Simulation summary

HSE06 on r2SCAN geometries gives an In atom (bonded to 6 O; 3.80 Å from the defect) at interstitial H (charge -1; as a hydroxyl; nearest metals In at 2.1 Å, In at 2.4 Å, In at 2.4 Å, In at 2.7 Å and In at 2.8 Å) in amorphous indium gallium oxide with an atomic In:Ga ratio of 2:1 (remark: such values missed their lab check, which had only other elements; a learned potential made the glass; the structure isn't a minimum in HSE06; it may ionize in a larger cell; metals trap two of the electrons, and in HSE06 such forms are almost never as stable as charge +1) a C_Q(¹¹⁵In) of 366 MHz.